{"compound": "quartz (silica)", "space_group": "P3₂21", "system": "point defect P_Si", "method": "DD-RSH-CAM", "remark": "the host's gap may be too wide; this method missed its lab check", "charge-state transition level (+1/-1) referenced to the VBM [eV]": 8.21, "charge-state transition level (+1/-1) under the CBM [eV]": 2.71}
{"compound": "amorphous InGaZnO_x (In/Ga/Zn molar ratio 3/1/1)", "system": "Zn atom (bonded to 5 O; to 4 O without the defect; 2.73 Å from the defect) at interstitial H (charge +1; as a hydroxyl; nearest metals Zn at 2.5 Å, In at 2.7 Å, Zn at 2.7 Å, In at 2.8 Å and Zn at 2.8 Å)", "method": "r2SCAN", "remark": "not checked against measurements; a learned potential made the glass; without the cell's charged background, about 0.2 eV higher per unit of positive charge; with the core hole its sign may differ", "Zn 1s XPS binding energy shift (initial-state approximation) referenced to the mean of all Zn sites in the defect-free film [eV]": -0.07, "initial-state ΔBE(Zn 1s) vs. the same atom without the defect [eV]": -0.03}
{"compound": "amorphous GaZnO_x (Ga/Zn = 1/5)", "system": "Ga atom (neighbours O at 1.84, 1.84 and 1.85 Å; H at 1.73 Å; nearest metal Zn at 2.78 Å; 1.73 Å from the defect) at an O vacancy holding one H (charge 0; as H on metal; the missing O was bonded to 2 Ga and 1 Zn; nearest metals Ga at 1.9 Å, Ga at 2.0 Å, Ga at 2.5 Å, Zn at 2.5 Å and Zn at 3.1 Å)", "method": "r2SCAN", "remark": "a learned potential made the glass; this form is never the stable one in HSE06", "s-orbital spin population in the atom's PAW sphere [electrons]": 0.002, "p contribution to the atom's net spin in its projector augmented-wave (PAW) sphere [electrons]": 0.004, "spin-up minus spin-down d occupation in the atom's PAW sphere [electrons]": 0.000}
{"compound": "amorphous HfO2 between TiN(001) electrodes with 5.2 more O per nm²", "system": "Hf atom (bonded to 6 O at 2.05 to 2.19 Å; 3.0 Å from the defect's centre; 2.9 Å into the amorphous HfO2 from the electrode's outer plane) at an N vacancy (in the electrode's outer plane) in a stack", "method": "PBEsol ΔSCF on r2SCAN geometries", "remark": "atoms' shifts narrowly missed their lab check; one small model of the interface; the stack has a lower, rebuilt form; atoms move off their sites; the oxide's binding energies are probably too high", "Hf 4f binding energy relative to gas-phase HfF₄ (solid referenced to the Fermi level, gas to the vacuum level) [eV]": -8.58}
{"compound": "the reaction PF* → F* + P* on Si-terminated tetragonal MoSi2(112)", "method": "harmonic transition-state theory on r2SCAN+rVV10//rev-vdW-DF2", "remark": "the same calculation in rev-vdW-DF2 missed its lab check on barriers; the surface itself rearranges", "log₁₀(k_−1/s⁻¹), reverse step, per site with θ = 1 for each reacting adsorbate, T = 300 °C": -8.8}
{"compound": "amorphous Al₂O₃ surface with an OH density of 7.2 nm⁻²", "system": "reaction tBuCOOH → O2CtBu* + H* (by O-H scission; tBuCOOH = pivalic acid), 1.11 nm² surface unit cell, gas-phase pressure of 10 Pa", "method": "transition-state theory on optB88-vdW//r2SCAN+rVV10", "remark": "r2SCAN+rVV10 missed its lab check on sticking probabilities; includes a surface proton's move; one patch of a glass that a learned potential made; the slab has a lower form; with estimated vibrations", "log10 of the rate constant from the adsorbed state in s⁻¹ at 250 °C": 9.7}
{"compound": "the reaction 2 RuCl2(CO)3(g) + 13/3 SiH3N(CH3)2(g) → Ru2Si3(s) + 4/3 SiHCl3(g) + 13/3 CH3NCH2(g) + 6 CO(g) + 8 H2(g)", "method": "optB88-vdW//rev-vdW-DF2", "remark": "this method missed its lab check, putting depositions too far uphill", "E_elec(products) − E_elec(reactants) [eV]": 4.51, "ΔG_rxn (200 °C, each gas at 1 bar) [eV]": -4.82, "ΔG_rxn (300 °C, each gas at 1 bar) [eV]": -6.48, "ΔG_rxn (400 °C, each gas at 1 bar) [eV]": -8.15}
{"compound": "W(CO)6 adsorbed on bare bixbyite In2O3(111)", "system": "coverage 0.56 per nm², intact", "method": "r2SCAN+rVV10", "remark": "the gap nearly closes, so it's sensitive to the cell and method; a bond of the surface opens", "total Bader charge summed over the adsorbate atoms, net of nuclear charge [e]": -0.11, "ΔE_vac on adsorption [eV]": 0.68}
{"compound": "reaction Al(C2H5)2(Cp)* → Al(C2H5)(Cp)* + C2H5* on Al-terminated γ-TiAl(110)", "method": "RPBE//rev-vdW-DF2", "remark": "no saddle was found on the path; the reactant is unbound in this method, so this means little", "energy of the highest point on the proposed path relative to the adsorbed reactant [eV]": 0.00}
{"compound": "H-passivated Si₀.₅Ge₀.₅(100)-2×1 surface with one H atom per dimer atom", "system": "band of the antisymmetric N-C stretch of CH3 bonded to N (mixed with the skeletal bend at Hf bonded to three N and Si; rock of CH3 bonded to N; 3 modes per cell) at the reacting site after the step Si-H* + Hf(NMe2)4 → Si-Hf(NMe2)3* + HNMe2, cell covering 1.2 square nanometres", "method": "r2SCAN+rVV10", "remark": "one random arrangement of the alloy; the product may have lower forms", "bond length averaged over the stretching bonds [angstrom]": 1.447, "Cartesian spring constant between the bonded atoms along the internuclear axis [eV/Å²]": 20.6, "contribution of the assigned motion to the band [%]": 56}
{"compound": "AlN (amorphous)", "system": "reaction Al-N + H2 → Al-H + H-N of one molecule with one Al-N bond, single representative site, r(Al–N) = 1.9 Å, 4 N on the attacked Al, 4 Al on the leaving N, angles to the bond 112°/116°/121°", "method": "transition-state theory on r2SCAN+rVV10", "remark": "not checked against measurements; a learned potential made the glass; the search is unsure in glasses with a metal; the attacked bond doesn't fully break; no tunnelling or back reaction", "log10 of the rate constant in s⁻¹ from the pre-reaction complex at 400 °C": 4.4, "log10 of the rate in s⁻¹, normalized per bond, at the equilibrium gas loading for 1 bar and 400 °C": -11.6, "log10 of the rate constant in s⁻¹ from the pre-reaction complex at 900 °C": 8.0, "log10 of the rate in s⁻¹, normalized per bond, at the equilibrium gas loading for 1 bar and 900 °C": -3.9}
{"compound": "bare Mo(110)", "system": "MoCl5 adsorbed on a full inhibitor layer of diethyl disulfide (bound by Et2S2 → 2 C2H5S*; 2.6 per nm²), less one molecule per cell,, 1.54 nm² cell, gas at 10 Pa", "method": "transition-state theory on rev-vdW-DF2//r2SCAN+rVV10", "remark": "not checked against measurements; the inhibitors move aside, over an unknown barrier; with estimated vibrations", "base-10 logarithm of the equilibrium fractional coverage of the intact adsorbate at 400 °C, without reactions": 0.0}